Simulation summary

intermetallic MgYCu$_2$ [Fm$\bar{3}$m] by HISS -> bulk modulus K 68 GPa
GaKGeS$_4$ [I$\bar{4}$] by DFT (LDA) -> reciprocal of the direction-averaged inverse hole effective mass 1.819 m_0, G$_{Hill}$ 15.33 GPa, Young's modulus (Voigt–Reuss–Hill average) 38.73 GPa, C11 56.76 GPa, C12 15.35 GPa
B3 beryllium telluride, (110) plane strained biaxially by +2.4% by PET-OMAD-S (machine-learned potential) -> E$_{strained}$ − E$_{unstrained}$ 10.22 meV atom⁻¹, half-trace of the in-plane stress tensor (compression negative) 2.985 GPa
KAgGa$_2$S$_4$ (potassium silver gallium sulfide) [I$\bar{4}$2m] by DFT-HSE06 -> computed minimum direct band gap 2.166 eV
NbOsAs (niobium osmium arsenide) [F$\bar{4}$3m] by DFT-HSE06 -> ΔE$_f$ -0.5 eV/atom
MnSiO3 [R-3], -0.8% biaxial strain in the (0001) plane by DFT-PBEsol -> total magnetic moment per atom 0.0 μB per atom
intermetallic Ni$_3$In$_2$Ag [P6/mmm] by r²SCAN+SOC -> density of states within about 0.2 eV of the Fermi energy 0.761 states/eV per atom
Si$_3$GeS$_4$ [Cm] by HSE06+D3(BJ) -> reciprocal of the direction-averaged inverse hole effective mass 0.292 m_0, Γ-point frequency of the computational cell's topmost phonon branch 600.9 cm^-1, enthalpy of mixing ΔH$_{mix}$ from the Cmc21 end members SiS and GeS 1.068 meV atom⁻¹
Ba$_2$H$_2$BrI [P4mm] by DFT-PBEsol -> ΔE$_f$ -1.5 eV/atom
intermetallic HfCuAl$_5$ [P4/mmm] by DFT-PBEsol -> mean atomic volume 16 Å^3/atom
Sr$_2$LiAsO [P4/mmm] by DFT-HSE06 -> computed VBM–CBM gap 0.5 eV
intermetallic Nb$_3$Mo$_2$Pd [P4/mmm] by DFT-HSE06 -> computed VBM–CBM gap 0.0 eV
Ba$_2$CuS$_3$ (barium copper sulfide) [Immm] by DFT-PBEsol -> mean atomic volume 26 Å^3/atom
BaPdGaSi$_2$ (barium palladium gallium silicide) [I4mm] by DFT-HSE06 -> ΔE$_f$ -0.5 eV/atom
CoCaS$_2$O$_8$ [C2/m] by DFT-r2SCAN -> ΔE$_f$ -1.9 eV/atom
V$_2$TiCN$_2$ [Cm] by DFT-HSE06 -> ΔE$_f$ -1.0 eV/atom
β-tellurium(VI) oxide, (0001) plane strained biaxially by +1.2% by PET-OMat-S (machine-learned potential) -> E$_{strained}$ − E$_{unstrained}$ 1.423 meV atom⁻¹, half-trace of the in-plane stress tensor (compression negative) 1.555 GPa
AlIn$_5$P$_4$Sb$_2$ [P3m1], uniaxial [1$\bar{1}$00] strain of +1.5%, laterally clamped by DFT-r2SCAN -> lowest ω$_{opt}$(Γ) (< 0 if imaginary) 27.14 cm^-1
CaAs$_2$N$_4$ [Cc] by optB88-vdW (remark: doubtful: it includes the strain energy of another functional's geometry) -> ΔE$_f$ -0.1 eV/atom
MgNiO$_2$ (magnesium nickel oxide) [Pmmm] by AM05 -> mean atomic volume 9 Å^3/atom
Al$_3$InSb$_2$As$_2$ [R3m] by DFT-r2SCAN -> mean atomic volume 27 Å^3/atom
CsLiSe (cesium lithium selenide) [P$\bar{6}$m2] by DFT-r2SCAN -> ΔE$_f$ -1.3 eV/atom
BaMgHfSe$_4$ (barium magnesium hafnium selenide) [P4/nbm] by r²SCAN+SOC -> computed VBM–CBM gap 2.9 eV
TiHf$_2$S$_2$Se$_4$ [C2/m] by rVV10 -> G$_{Hill}$ 23.75 GPa, Young's modulus (Voigt–Reuss–Hill average) 58.80 GPa, VRH Poisson's ratio 0.238